First-principles data

Compound, Functional, Remark, Result
AlI/Mo(111), rev-vdW-DF2, -, zero-point energy change on adsorption (ΔZPE) 0.04 eV; Bader net charge Q_ads 0.09 e; work function change upon adsorption at one adsorbate per 1.2 nm² 0.18 eV; maximum harmonic vibrational wavenumber of the adsorbate 279 1/cm
ScCp2Cl adsorbed on Al/Sc-terminated Al3Sc(111), rev-vdW-DF2, -, zero-point energy change on adsorption (ΔZPE) 0.01 eV; Bader net charge Q_ads -0.22 e; work function change upon adsorption at one adsorbate per 2.03 nm² -0.32 eV; maximum harmonic vibrational wavenumber of the adsorbate 3153 1/cm
WI3/W(110), rev-vdW-DF2, "a bond is so stretched that an adsorbate may be little more than its pieces; some starts fell apart, so it may be short-lived", zero-point energy change on adsorption (ΔZPE) 0.02 eV; Bader net charge Q_ads -0.89 e; work function change upon adsorption at one adsorbate per 1.14 nm² -0.08 eV; maximum harmonic vibrational wavenumber of the adsorbate 219 1/cm
SiF2I2 adsorbed on Ni-terminated δ-Ni2Si(100) (axes b < a < c), rev-vdW-DF2, -, zero-point energy change on adsorption (ΔZPE) 0.01 eV; Bader net charge Q_ads 0.12 e; work function change upon adsorption at one adsorbate per 1.05 nm² -0.59 eV; maximum harmonic vibrational wavenumber of the adsorbate 915 1/cm